{"formula": "AlGaS2Te", "sg": "Pmm2", "case": "2 + 2 superlattice", "xc": "HSE06 hybrid DFT", "mass per unit volume [g/cm3]": 3.692, "mean nearest-neighbor separation [Å]": 2.343, "unit-cell parameter a [Å]": 7.124, "lattice parameter b [Å]": 7.126, "length of lattice vector c [Å]": 10.22, "average distance from Ga to its 4 nearest neighbors [Å]": 2.388}